Simulation summary

crystal, symmetry, system, experiment, method, calculated band gap [eV]
HgAlSCl, P3m1, "(11-20) surface, 3.6 Å film", -, HSE06, 3.27
ordered Zr0.5Ti3.5AuAg, I4mm, -, -, PBEsol, 0.00
Au6 Hg1 In1 Mg4, P2/m, -, -, r2SCAN+SOC, 0.00
As1 Fr1 Se3, P2_1, -, -, HSE06, 2.22
Nb1 V5 W4, P4/mmm, "(110) surface plane, 8.6 Å film", -, HSE06, 0.00
In1 Mg2 Na1 Se4, Ama2, -, -, HSE06, 2.03
Cd1 Se1, P4_2/mnm, "(110) surface plane, 7.9 Å film", bulk Cd1 Se1 (phase not stated): band gap = 1.7 eV (bulk macrocrystals), HISS, 2.74
Ba1 Fe1 Si3, -, "(100) thin film, about 8 Å thick (on the ordered crystal's own axes), with Cu for the outermost Fe", -, r2SCAN-L, 0.00